[HISS] H interstitial in amorphous In-Ge-O (In:Ge = 5:1), 155-atom sample no. 1 (remark: a learned potential made the glass; not checked against measurements): thermodynamic transition level (+1/-1) below EC (most favorable site per charge state, only hydride configurations at q = -1) = -0.77 eV, EC − ε(+1/-1) with each charge state at its lowest-energy site = -0.48 eV
[DFT (r2SCAN)] self-trapped holes (a peroxide at charge +2) in amorphous InGaZnO4 (cooled at 270 K/ps), on atoms within a few Å of an O site at the top of the valence band, originally bonded to Zn at 1.94 Å, Zn at 1.99 Å, Zn at 2.00 Å, In at 2.22 Å (remark: a learned potential made the glass; not checked against measurements, and a related check on crystals missed; a single hole may be bound too weakly; one site in one model; includes a lasting rearrangement of the glass): charge-state transition level (2+/+) under the CBM = 1.04 eV, charge-state transition level (+/0) under the CBM = 1.31 eV, charge-state transition level (2+/+) referenced to the VBM = 0.45 eV, charge-state transition level (+/0) referenced to the VBM = 0.17 eV
[DD-RSH-CAM] molybdenite (molybdenum disulphide) in P6₃/mmc, no. 194, Sn replacing S (Sn_S): charge-state transition level (0/−) under the CBM = 0.74 eV, charge-state transition level (−/2−) under the CBM = 0.37 eV
[hybrid DFT (HSE06)] N on O's site in amorphous In-Ga oxide (In:Ga = 1:5), at an O site originally bonded to Ga at 1.84 Å, Ga at 1.85 Å, Ga at 2.14 Å (remark: a learned potential made the glass; not checked against measurements, and a related check on crystals missed; a single hole may be bound too weakly; one site in one model): charge-state transition level (+/0) under the CBM = 1.05 eV, charge-state transition level (0/−) under the CBM = 0.65 eV, charge-state transition level (+/0) referenced to the VBM = 2.16 eV, charge-state transition level (0/−) referenced to the VBM = 2.55 eV
[DD-RSH-CAM] rhombohedral BaTiO3 in R3m, Zn on Ti's site (remark: a charge may not be stable): charge-state transition level (2+/+) under the CBM = 4.26 eV, charge-state transition level (+/0) under the CBM = 4.04 eV
[hybrid DFT (HSE06)] interstitial O in amorphous Ga-Zn oxide (Ga:Zn = 1:1), at a site where it rests at charge 0 as a peroxide ion, with O bonded to Zn at 1.96 Å, Zn at 2.07 Å, and O bonded to Zn at 2.03 Å, Zn at 2.16 Å, Zn at 2.19 Å, Zn at 2.42 Å (remark: a learned potential made the glass; not checked against measurements, and a related check on crystals missed; the RPA puts such levels lower in energy; one site in one model; may include the glass's own relaxation): charge-state transition level (0/2−) under the CBM = 1.59 eV
[HSE06 (relaxed in HSE06)] interstitial H in amorphous In-Sn-Zn-O with an In:Sn:Zn atomic ratio of 3:1:2, mean over samples (remark: a learned potential made the glass; not checked against measurements; the RPA puts such levels lower in energy; some of its traps are shallow in r2SCAN, and may ionise in a larger cell): EC − ε(+1/-1) with each charge state at its lowest-energy site = -0.72 eV
[hybrid DFT (HSE06)] V_O in a-In-Ga-Zn-O (In:Ga:Zn = 3:1:2), mean over 3 sites with 1 In + 1 Ga + 2 Zn around the O site (remark: a learned potential made the glass; not checked against measurements; the RPA puts such levels lower in energy; leaves out sites that trap nothing; some of its traps are shallow in r2SCAN, and may ionise in a larger cell): depth of the ε(+2/0) transition level below the CBM, after any downhill hop at each charge = -0.30 eV
[hybrid DFT (HSE06)] substitutional fluorine impurity (F_O) in amorphous In₂O₃, at an O site originally bonded to In at 2.12 Å, In at 2.12 Å, In at 2.18 Å, In at 2.25 Å (remark: a learned potential made the glass; not checked against measurements; one site in one model; one of its charges may have a lower form; the ion has left its site, so it's more like an interstitial near a neutral vacancy): charge-state transition level (+/−) under the CBM = -1.60 eV
[DFT (r2SCAN)] O interstitial in amorphous In-Zn-O (In:Zn = 2:1), mean over sites (remark: a learned potential made the glass; not checked against measurements, and a related check on crystals missed; the RPA puts such levels lower in energy): charge-state transition level (0/2−) under the CBM = 0.49 eV
[DD-RSH-CAM] ordered Hf₀.₅Zr₀.₅O₂ in Cmmm, no. 65, F replacing O (F_O), on the 4g site with 1 Hf + 2 Zr neighbours at a mean 2.10 Å (remark: a lower state may be missing; the carriers may be the host's own; a charge may not be stable; this method missed its lab check): charge-state transition level (0/−) under the CBM = 0.36 eV
[hybrid DFT (HSE06)] interstitial O in amorphous In-Ga oxide (In:Ga = 1:1), at a site where it rests at charge 0 as a peroxide ion, with O bonded to Ga at 2.00 Å, In at 2.16 Å, and O bonded to In at 2.22 Å, In at 2.34 Å, In at 2.53 Å (remark: a learned potential made the glass; not checked against measurements, and a related check on crystals missed; a single hole may be bound too weakly; one site in one model; includes a lasting rearrangement of the glass): charge-state transition level (0/−) under the CBM = 0.60 eV, charge-state transition level (−/2−) under the CBM = 1.83 eV, charge-state transition level (−/2−) referenced to the VBM = 0.94 eV